First-principles data

Compound & Case & Functional & Remark & Work function of the adsorbate-covered surface [eV] \\
\hline
clean Mo(110) surface & adsorbed product of the step CCTBA → CO* + C11H10Co2O5* (CCTBA dissociates at its Co-C bond), adsorption density 0.89 nm⁻² & r2SCAN on r2SCAN+rVV10 geometries & the product may have lower forms & 4.48 \\
adsorbate-free (111) surface of CoSi$_2$ with Si/Co/Si as its top three atomic layers & reacted PCl3 (split into P (on Co and Si), 2 × Cl (on Si) and Cl (on Co and Si)), adsorption density 0.91 nm⁻² & r2SCAN on r2SCAN+rVV10 geometries & other products may be lower & 5.29 \\